[r2SCAN+rVV10] NaBi3 (Cmmm): formation energy from the elements = -0.15 eV/atom
[DFT (r2SCAN)] TiNb3 (Fm-3m): mass per unit volume = 7.60 g cm⁻³, signed distance to the hull of all other phases (positive above) = 43 meV per atom, cohesive energy per atom = 5.95 eV/atom, DOS at EF = 1.44 per eV per atom
[Boltzmann equation in PET-MAD, on a structure that the potential relaxed and DFT didn't, with Ba's mass set to 226] BaMg2P2 (P-3m1), temperature: 300, grain: 50, mass of: Ba, mass: 226.0: relative coherence contribution to the lattice thermal conductivity at 300 K (BTE, machine-learned potential, mass of one element modified) = 1.29 %, proportion of heat-carrying phonon scattering due to 4-phonon interactions at 300 K (Peierls-Boltzmann equation, machine-learning force field, one element assigned a different mass) = 5.0 %, κ-weighted median phonon MFP at 300 K with mass substitution on one element (Boltzmann transport, ML force field) = 63.6 nm, lattice thermal conductivity along the a axis at 300 K from the Boltzmann transport equation using a machine learning interatomic potential, with the mass of one element altered = 6.96 W/m·K, MLIP-based phonon thermal conductivity in the b direction at 300 K from Boltzmann transport theory with one element's mass artificially altered = 6.96 W/m·K, c-axis lattice thermal conductivity κl at T = 300 K from Boltzmann transport with a machine-learning force field (MLFF) and a modified mass for one atomic species = 4.80 W/m·K
[DFT (r2SCAN)] Mg4Ni6Ge2AsO16 (C2/m): formation energy from the elements = -1.83 eV/atom
[HSEsol] BaPb4O5 (P4/n): mean atomic volume = 21.4 Å3/atom
[Meep, on r2SCAN+U with the gap of HSE06] TaVO4 (I41md): wire grid polarizer contrast ratio at 193 nm = 34.1 dB, wire-grid transmission for the passed polarisation at 193 nm = 22 %
[DFT (r2SCAN)] B3 beryllium telluride: ε_elec from r2SCAN = 6.90 [experimental value: electronic permittivity = 7 (zinc blende, 298 K, infrared reflection)]
[rev-vdW-DF2] ZnAs2Cl2 (P2/m): total magnetic moment per atom = 0.00 μB per atom
[AMSET without the carriers' screening of phonons (r2SCAN's bands fitted to HSE06's, with spin-orbit coupling)] HgCd2Te3 (Cmc21), temperature: 600, bands: hse06, carriers: holes, doping: 19: AMSET thermopower at 600 K for 10¹⁹ cm⁻³ hole doping = 368 uV/K, AMSET power factor S²σ at optimal hole doping at 600 K = 11.1 μW/(cm K²), p-type PF_max (AMSET, best axis, 600 K) = 11.4 μW/(cm K²), ratio of the maximum p-type power factor along the best axis to the worst-axis power factor at the same carrier concentration (AMSET, 600 K) = 1.1, peak p-type ZT at 600 K with an assumed lattice thermal conductivity = 0.43
[DFT (r2SCAN)] K4In3AlP4 (Pm): shear modulus = 12 GPa, modulus of elasticity = 33 GPa
[DFT (r2SCAN)] Zn2CoO3 (Imm2): formation energy from the elements = -1.44 eV/atom
[r2SCAN+U] MgVO2 (P4mm), temperature: 300: Γ_4ph/Γ_total of heat-carrying phonons at 300 K (r2SCAN+U, BTE) = 12.7 %, phonon mean free path at 50% cumulative lattice thermal conductivity at 300 K (BTE, r2SCAN+U) = 40.7 nm